reaction Co(iPr-amd)2* → Co(CH3CH(CH2)NC(CH3)NCH(CH3)CH3)(iPr-amd)* + H* on Co/Si-terminated CoSi(100) precovered with 3.8 I per nm², 1.56 nm² cell, iPr-amd: N,N'-diisopropylacetamidinate / harmonic transition-state theory on optB88-vdW//rev-vdW-DF2 (remark: the same calculation in rev-vdW-DF2 missed its lab check on clean surfaces' barriers; the barrier may be too high, as the path starts above the reactants' lowest state; the search may have missed a lower arrangement of the layer; any barrier to entering the layer is left out; may be too fast, as any rise to the separated fragments isn't counted) / log₁₀ of the reaction probability per gas-surface collision at 300 °C, without blocking by the layer 0.0
reaction Cu(Me-amd)* → Cu(CH3NC(CH3)NCH2)* + H* on Al-terminated θ-CuAl2(001) precovered with 6.2 C2H5 per nm², 1.46 nm² cell, Me-amd: N,N'-dimethylacetamidinate / harmonic transition-state theory on r2SCAN+rVV10//rev-vdW-DF2 (remark: the same calculation in rev-vdW-DF2 missed its lab check on clean surfaces' barriers; the layer has a lower arrangement that the search missed; the surface itself rearranges; the layer rearranges into a higher form than its reference, and a lower one may exist; may be too fast, as any rise to the separated fragments isn't counted) / log₁₀ of the reaction probability per gas-surface collision at 300 °C, without blocking by the layer 0.0
SiH4* → SiH3* + H* on acac-precovered Ir(211) (1.6 acac/nm²), 1.82 nm² cell, acac: acetylacetonate / harmonic transition-state theory on rev-vdW-DF2 (remark: this method missed its lab check on clean surfaces' barriers; the layer has a lower arrangement that the search missed; counts from the reactant's rearranged layer; the search may have missed a lower arrangement of the layer; the saddle is mainly another motion than the bond's breaking; further bonds break past the saddle) / log₁₀ of the reaction probability per gas-surface collision at 300 °C, without blocking by the layer -4.9
reaction AlH(CH3)2* → Al(CH3)2* + H* on Al-terminated γ-TiAl(110) precovered with 17.5 F per nm², surface cell area 1.37 nm² / harmonic transition-state theory on optB88-vdW//rev-vdW-DF2 (remark: the same calculation in rev-vdW-DF2 missed its lab check on clean surfaces' barriers; the layer has a lower arrangement that the search missed; the barrier may be too high, as the path starts above the reactants' lowest state; the surface itself rearranges; the layer rearranges into a higher form than its reference, and a lower one may exist; the search may have missed a lower arrangement of the layer; may include a further rebuilding of the surface; any barrier to entering the layer is left out) / log₁₀ of the reaction probability per gas-surface collision at 300 °C, without blocking by the layer -3.2
surface reaction Al(N(CH3)2)3* -> Al(N(CH3)2)2* + N(CH3)2* on RuAl(100) with Al termination, precovered with 16.1 O per nm², surface cell area 1.61 nm² / harmonic transition-state theory on optB88-vdW//rev-vdW-DF2 (remark: the same calculation in rev-vdW-DF2 missed its lab check on clean surfaces' barriers; the surface itself rearranges; counts from the reactant's rearranged layer; the top may be too high, as its layer is in a higher form than the reactant's; may include a further rebuilding of the surface; any barrier to entering the layer is left out; only an estimate, as no saddle converged; may be too fast, as any rise to the separated fragments isn't counted) / log₁₀ of the reaction probability per gas-surface collision at 300 °C, without blocking by the layer 0.0
WOCl4* → WOCl3* + Cl* step on Si-terminated t-WSi2(112) at a N(CH3)2 precoverage of 3.2 nm⁻², surface cell area 1.24 nm² / harmonic transition-state theory on RPBE//rev-vdW-DF2 (remark: the layer rearranges into a higher form than its reference, and a lower one may exist; any barrier to entering the layer is left out; may be too fast, as any rise to the separated fragments isn't counted) / log₁₀ of the reaction probability per gas-surface collision at 300 °C, without blocking by the layer -17.1
reaction Sc(Me-amd)Cp2* → Sc(Me-amd)(Cp)* + (Cp)* on Al/Sc-terminated Al3Sc(111) precovered with 2.0 (Cp) per nm², 2.03 nm² cell, Me-amd: N,N'-dimethylacetamidinate / harmonic transition-state theory on rev-vdW-DF2 (remark: this method missed its lab check on clean surfaces' barriers; the path may rise further; any barrier to entering the layer is left out; only an estimate, as no saddle converged; may be too fast, as any rise to the separated fragments isn't counted) / log₁₀ of the reaction probability per gas-surface collision at 300 °C, without blocking by the layer -4.2
the reaction Rh(C2H4)2(acac)* → Rh(C2H4)(acac)* + C2H4* on Rh(211) precovered with 7.9 O per nm², 1.78 nm² cell, acac: acetylacetonate / harmonic transition-state theory on r2SCAN+rVV10//rev-vdW-DF2 (remark: the same calculation in rev-vdW-DF2 missed its lab check on clean surfaces' barriers; the surface itself rearranges; any barrier to entering the layer is left out; DFT didn't follow the whole path; the slab's lower magnetic state isn't used; may be too fast, as any rise to the separated fragments isn't counted) / log₁₀ of the reaction probability per gas-surface collision at 300 °C, without blocking by the layer 0.0
the reaction Ru(cymene)(chd)* → Ru(chd)* + cymene* on Ru(0001) precovered with 5.0 H per nm², 1.59 nm² cell, chd: 1,3-cyclohexadiene, cymene: p-cymene / harmonic transition-state theory on RPBE//rev-vdW-DF2 (remark: the search may have missed a lower arrangement of the layer; any barrier to entering the layer is left out; DFT didn't follow the whole path; may be too fast, as any rise to the separated fragments isn't counted) / log₁₀ of the reaction probability per gas-surface collision at 300 °C, without blocking by the layer -24.3
the reaction SiH3CH3* → CH3* + SiH3* on Si-terminated TaSi2(10-12) precovered with 7.9 CH3 per nm², 1.53 nm² cell / harmonic transition-state theory on RPBE//rev-vdW-DF2 (remark: the layer has a lower arrangement that the search missed; the barrier may be too high, as the path starts above the reactants' lowest state; the surface itself rearranges; counts from the reactant's rearranged layer; the top may be too high, as its layer is in a higher form than the reactant's; further bonds break past the saddle) / log₁₀ of the reaction probability per gas-surface collision at 300 °C, without blocking by the layer -33.4
reaction Al(CH3CH(CH2)CH3)3* → Al(CH3CH(CH2)CH3)2* + CH3CH(CH2)CH3* on Al/Ni-terminated NiAl(110) precovered with 1.2 iPr-amd per nm², 1.64 nm² cell, iPr-amd: N,N'-diisopropylacetamidinate / harmonic transition-state theory on RPBE//rev-vdW-DF2 (remark: getting through the layer probably has a higher barrier; may be too fast, as any rise to the separated fragments isn't counted) / log₁₀ of the reaction probability per gas-surface collision at 300 °C, without blocking by the layer -34.6
Mo((CH3)3CN)2(N(CH3)2)2* dissociating to Mo((CH3)3CN)2(N(CH3)2)* + N(CH3)2* on Mo(321) with θ(O) = 7.8 nm⁻², surface cell area 1.67 nm² / harmonic transition-state theory on r2SCAN+rVV10//rev-vdW-DF2 (remark: the same calculation in rev-vdW-DF2 missed its lab check on clean surfaces' barriers; the layer rearranges into a higher form than its reference, and a lower one may exist; may be too fast, as any rise to the separated fragments isn't counted) / log₁₀ of the reaction probability per gas-surface collision at 300 °C, without blocking by the layer 0.0
reaction Ni(tmeda)Cl2* → NiCl2* + tmeda* on Ni/Si-terminated NiSi(111) precovered with 5.2 CH3 per nm², 1.54 nm² cell, tmeda: tetramethylethylenediamine / harmonic transition-state theory on RPBE//rev-vdW-DF2 (remark: DFT didn't follow the whole path; may be too fast, as any rise to the separated fragments isn't counted; may be bound too weakly, as this method favours another spin) / log₁₀ of the reaction probability per gas-surface collision at 300 °C, without blocking by the layer -23.7
dissociation of adsorbed Ni(CH2CHCH2)2 into Ni(CH2CHCH2)(CH2CCH2)* and H* on Si-terminated NiSi2(111) bearing 5.2 CH2CHCH2 per nm², surface cell area 1.15 nm² / harmonic transition-state theory on optB88-vdW//rev-vdW-DF2 (remark: the same calculation in rev-vdW-DF2 missed its lab check on clean surfaces' barriers; the layer has a lower arrangement that the search missed; the surface itself rearranges; the search may have missed a lower arrangement of the layer; may be too fast, as any rise to the separated fragments isn't counted) / log₁₀ of the reaction probability per gas-surface collision at 300 °C, without blocking by the layer -21.3
*AlH(CH3)2 decomposition to *AlH(CH3) + *CH3 over the Al-terminated (110) facet of Al3Ta already covered by 17.9 Ta adatoms per nm², surface cell area 1.4 nm² / harmonic transition-state theory on RPBE//rev-vdW-DF2 (remark: the barrier may be too high, as the path starts above the reactants' lowest state; further bonds break past the saddle) / log10 of the reactive sticking probability at 300 °C 0.0
the reaction SiCl4* → SiCl3* + Cl* on Si-terminated tetragonal MoSi2(112) precovered with 5.6 I per nm², 1.24 nm² cell / harmonic transition-state theory on rev-vdW-DF2 (remark: this method missed its lab check on clean surfaces' barriers; the barrier may be too high, as the path starts above the reactants' lowest state; the surface itself rearranges; the layer rearranges into a higher form than its reference, and a lower one may exist; the search may have missed a lower arrangement of the layer; may be too fast, as any rise to the separated fragments isn't counted) / log₁₀ of the reaction probability per gas-surface collision at 300 °C, without blocking by the layer -20.1